Computed values

WPtAl (space group I-4m2), point defect Cd(Al) (next to 6 Pt and 6 W), sublattice concentration 1/8
functional: DFT-PBEsol
density of states within about 0.4 eV of the Fermi energy: 0.507 states/eV per atom

Mg2Zn3S5 (space group I-4m2), (100) surface plane, film thickness 5.8 Å
functional: DFT (LDA)
remark: doubtful: it includes the strain energy of another functional's geometry
surface energy per unit area: 0.8 J m⁻²

Pd2Te3Se (space group P21), neutral Te interstitial, 24-atom cell
functional: DFT-HSE06
calculated E_gap (HOMO-LUMO): 0.000 eV

InAl8 (space group I4/mmm), (001) surface plane, film thickness 8.0 Å
functional: DFT-PBEsol
remark: doubtful
density of states within about 0.2 eV of the Fermi energy: 0.502 states/eV per atom

Y4BiTe3 (space group I4/mmm)
functional: DFT-PBEsol
density of states within about 0.2 eV of the Fermi energy: 0.498 states/eV per atom
arithmetic mean of the Voigt and Reuss shear moduli: 28.92 GPa
Young's modulus (Voigt–Reuss–Hill average): 75.81 GPa
elastic modulus C11: 173.2 GPa
elastic modulus C12: 13.34 GPa
elastic modulus C13: 14.39 GPa

Ta2NbNi3Al6 (space group Cm), point defect Nb(Al)× (site 1 of 6), 36-atom cell, chemical potentials of the pure elements
functional: DFT-PBEsol
E_f: 0.1 eV

MgC2 (space group P42/mnm), Ti substituting for Mg, 1 in 16
functional: DFT-HSE06
a-axis lattice constant: 3.931 angstrom
cell length c: 4.907 angstrom
average distance from the dopant site to its 2 nearest neighbors: 2.191 angstrom
volume change per atom: -0.667 %

PdAu4Ag3, slab cut parallel to the (100) plane, approximately 10 Å in thickness, {110}-oriented with respect to the parent tetragonal axes
functional: optB88-vdW
density of states within about 0.2 eV of the Fermi energy: 0.267 states/eV per atom